Computed values

## C2CoN2Rb [Amm2, orthorhombic]
r²SCAN results
net magnetization: 0.00 μB/atom

## AgCaSb [Pnma, orthorhombic]
r2SCAN+rVV10 results
net magnetization: 0.00 μB/atom

## BaCoLa2S5 [I4/mcm, tetragonal]
GGA-PBE results
net magnetization: 0.00 μB/atom

## InK2Pt [I-42m, tetragonal]
r²SCAN results
net magnetization: 0.00 μB/atom

## Ba4Bi3F17 [R-3, rhombohedral]
PBE0 results
net magnetization: 0.00 μB/atom

## CuKSe [P63/mmc, hexagonal]
r2SCANh results
net magnetization: 0.00 μB/atom

## Br4CrCs [C2/c, monoclinic]
GGA-PBE results
net magnetization: 0.50 μB/atom

## C2NiSc2 [P4/mbm, tetragonal]
r²SCAN results
net magnetization: 0.00 μB/atom

## CuF2O2Sr2 [I4/mmm, tetragonal]
HSE results
net magnetization: 0.00 μB/atom

## CoGa2Mn5 [Amm2, orthorhombic]
r²SCAN results
net magnetization: 1.48 μB/atom

## ordered MgGe0.5Si0.5As2 [I-4, tetragonal]
HSEsol results
net magnetization: 0.00 μB/atom

## B2CS [P-4m2, tetragonal]
r²SCAN results
net magnetization: 0.00 μB/atom

## CoHMoNaO5 [Cc, monoclinic]
r2SCAN+U results
net magnetization: 0.00 μB/atom

## Dy2Se3 [Pnma, orthorhombic]
GGA-PBE results
remark: 4f moments left out
net magnetization: 0.00 μB/atom

## GdNi2As2 [P4/nmm]
r²SCAN results
remark: the magnetic order is undecided
net magnetization: 0.00 μB/atom

## K2O8Se2Sr [R-3m, rhombohedral]
r²SCAN results
net magnetization: 0.00 μB/atom